Task: estimate the ensemble Monte Carlo (on r2SCAN's valleys corrected by HSE06) result for CuMg2InS4 (I-42m, #121).
Answer: mean velocity of electrons over their first 50 nm at 100 kV/cm and 600 K 1.18 10⁷ cm/s and drift velocity of electrons at 100 kV/cm and 600 K 1.15 10⁷ cm/s

Q: What does ensemble Monte Carlo (on r2SCAN's valleys corrected by HSE06) give for Li2HgSiO4 (I-42m, #121)?
A: The mean velocity of electrons over their first 50 nm at 100 kV/cm and 600 K is 0.31 10⁷ cm/s and the drift velocity of electrons at 100 kV/cm and 600 K is 0.31 10⁷ cm/s.